Simulation summary

Task: estimate the r²SCAN+rVV10 result for a C atom (in C7H12HfNO; bonded to 3 H and N; one of 2 alike) of the adsorbed product of the step O-Hf(C5H5)(NMe2)2* + H2O → O-Hf(C5H5)(NMe2)(OH)* + HNMe2 (earlier: HfCp(NMe2)3 binds at O-H and loses NMe2 as HNMe2) on hydroxylated (0001) slab of hexagonal La2O3 (OH coverage: 10.0 nm⁻²) (areal coverage of 0.83 per square nanometer) (remark: one of several forms of this termination; the surface is metastable, as it has a lower form; the product may have lower forms).
Answer: shortest bond length C-H 1.09 Å, longest bond length C-H 1.10 Å, bond length C-N 1.45 Å and height above the adsorbate-free surface's top heavy atom 2.0 Å

Q: What does r²SCAN+rVV10 give for a C atom (in C12H33N4Zr; bonded to 2 H, N and C; one of 4 alike) of reacted Zr(NEtMe)4 (turned into C12H33N4Zr (with H from the slab, on O)) on amorphous Al2O3 with 7.2 OH per nm² (coverage 0.45 per nm²) (remark: one small patch, and a learned potential made the glass; the surface is metastable, as it has a lower form; other products may be lower)?
A: The shortest bond length C-H is 1.09 Å, the longest bond length C-H is 1.10 Å, the bond length C-N is 1.46 Å, the bond length C-C is 1.53 Å and the height above the adsorbate-free surface's top heavy atom is 3.3 Å.

Q: What does r²SCAN+rVV10 give for a C atom (bonded to 3 H and N; one of 6 alike) of intact adsorbed SiH(NMe2)3 on unpassivated germanium (100) in the p(2×2) tilted-dimer structure (areal coverage of 0.78 per square nanometer)?
A: The shortest bond length C-H is 1.09 Å, the longest bond length C-H is 1.10 Å, the bond length C-N is 1.45 Å and the height above the adsorbate-free surface's top heavy atom is 4.6 Å.

Q: What does r²SCAN+rVV10 give for a C atom (bonded to 3 H and In; C-In 2.14 Å) of intact adsorbed InMe3 on AlN(0001), with three F for every four top Al atoms (coverage 1.00 per nm²) (remark: the slab has an unscreened polarization field; partly dissociated, with a bond stretched by over 18%; at best metastable, as a reacted form is lower; a bond of the surface opens)?
A: The shortest bond length C-H is 1.09 Å, the longest bond length C-H is 1.10 Å and the height above the adsorbate-free surface's top heavy atom is 0.5 Å.

Q: What does r²SCAN+rVV10 give for a C atom (in C9H17N2Zr; bonded to 3 H and N; one of 4 alike) of the adsorbed product of the step ZrCp(NMe2)3 → Zr(C5H5)(NMe2)2* + NMe2* on bare wurtzite ZnO(10-10) (coverage 0.75 per nm²) (remark: the product may have lower forms)?
A: The shortest bond length C-H is 1.08 Å, the longest bond length C-H is 1.10 Å, the bond length C-N is 1.47 Å and the height above the adsorbate-free surface's top heavy atom is 2.7 Å.

Q: What does r²SCAN+rVV10 give for a C atom (bonded to 2 H, O and C; one of 4 alike) of intact adsorbed Si(OEt)4 on uncovered, distorted (100) face of TaN in its cubic phase (areal coverage of 0.65 per square nanometer) (remark: the thin slab distorts; the surface is metastable, as it has a lower form)?
A: The shortest bond length C-H is 1.09 Å, the longest bond length C-H is 1.10 Å, the bond length C-O is 1.43 Å, the bond length C-C is 1.51 Å and the height above the adsorbate-free surface's top heavy atom is 2.5 Å.

Task: estimate the r²SCAN+rVV10 result for a C atom (in C6H18N3Ti; bonded to 3 H and N; one of 6 alike) of the adsorbed product of the step Ti(NMe2)4 → Ti(NMe2)3* + NMe2* on bare Ni(111) (coverage 1.20 per nm²) (remark: the product may have lower forms).
Answer: shortest bond length C-H 1.09 Å, longest bond length C-H 1.10 Å, bond length C-N 1.45 Å and height above the adsorbate-free surface's top heavy atom 4.8 Å